{"compound": "α-cristobalite SiO2(101) with 4.9 single silanols per nm²", "system": "reaction O-InMe2* + N2O → O-InMe(OMe)* + N2 (oxidant's insertion; following O-H* + InMe3 → O-InMe2* + CH4; the grafted In is bonded to one O and one OH of the surface), 1.63 nm² cell", "method": "HSE06-D3(BJ)//r²SCAN+rVV10", "remark": "not checked against measurements", "adsorption energy E_ads of the reactant (negative = exothermic) [eV]": -0.24, "ΔE_rxn (separated reactants → separated products) [eV]": -2.71, "energy of the adsorbed products relative to the separated reactants, prior to desorption [eV]": -2.88, "E_des of the gas-phase product [eV]": 0.17}
{"compound": "Si(100)-(2×1), with one Cl on each dimer atom", "system": "etch step Cl2(g) → Cl (held as an anion, near the surface but with no covalent bond to it) + Cl (on the site's own Si and its neighbour Si), with the surface's Si-Si (the named bond) parted (the first reaction of Cl2 near the Si-Si dimer bond of (*Si)2(*SiCl)SiCl; biaxially strained by -2%), 1.14 nm² cell", "method": "HSE06-D3(BJ)//r²SCAN+rVV10", "remark": "not checked against measurements", "adsorption energy E_ads before reaction (negative = exothermic) [eV]": -0.18, "energy change on forming the product from the separated reactants [eV]": 0.16}